Calculated properties

## MgHg2CdTe4 (I-42m)
r²SCAN+rVV10 results
magnitude of the Hg quadrupole coupling constant: 6.16 MHz
max. NQR freq. (Hg): 3.08 MHz

## FeIr4CuGa2 (P4/mmm)
r²SCAN+SOC results
Fe orbital moment for magnetization along the c axis: 0.087 μB
Ir orbital moment for magnetization along the c axis: 0.034 μB
iron orbital moment m_orb for S ∥ a: 0.067 μB
iridium orbital moment m_orb for S ∥ a: 0.043 μB

## CsV3O6(SeO3)2 (P63)
r²SCAN results
one-dimensional rms displacement of Cs atoms at 298 K: 0.141 Å
one-dimensional rms displacement of V atoms at 298 K: 0.087 Å
one-dimensional rms displacement of Se atoms at 298 K: 0.093 Å
one-dimensional rms displacement of O atoms at 298 K: 0.107 Å

## MgMn3TiO8 (P1)
r²SCAN results
AFM–PM transition temperature TN: 85 K
TMF: 241 K
Weiss constant θ: -142 K
magnon band width: 46 meV
speed of the fastest magnons: 3.8 km s⁻¹
lowest spin-wave speed c_min: 0.64 km s⁻¹

## monoclinic wolframite scandium niobate, Nb-on-Sc antisite defect (NbSc)
r²SCAN with HSE06 band edges results
emission FWHM at 300 K for hole capture in charge state +1: 0.60 eV

## Mg2OSe (Pmmn), O-on-Se antisite defect (OSe)
r²SCAN with HSE06 band edges results
donor level (+1/0) above Ev: 0.18 eV

## RbAuTe4 (C2/c)
r²SCAN+rVV10 results
Au-site Vzz: 28.2 ×10²¹ V/m²
Au-site field-gradient asymmetry parameter: 0.18

## Fe3S8 (R-3)
HSE06 results
theoretical bandgap energy: 0.8 eV

## Rb2AcUSe4 (P2/m)
r²SCAN+rVV10 results
magnetic moment per atom: 0.4 Bohr magnetons per atom

## Zn0.875Ni0.125O (P63mc), random-alloy phase
r²SCAN results
net spin moment ms: 0.00 Bohr magnetons per atom

## zirconium trisulfide (Cmcm)
r²SCAN+SOC results
remark: The undoped crystal's own electrons and holes change the coefficient by 10 μV/K or more up to 10¹⁸ per cm³ at 900 K, and the second set's often at heavier doping and lower temperature too. Those values hang on the gap, and on giving electrons and holes the same relaxation time. r2SCAN usually makes a gap too narrow. HSE06 gives these bands a gap of 1.82 eV
intrinsic σ/τ at 600 K: 3.3e-05 ×10¹⁸ per Ω m s

## Y3IrSi2 (Pnma)
r²SCAN results
Ir-site Vzz: 40.0 ×10²¹ V/m²
Ir-site field-gradient asymmetry parameter: 0.10
magnitude of the Ir quadrupole coupling constant: 790 MHz
max. NQR freq. (Ir): 395 MHz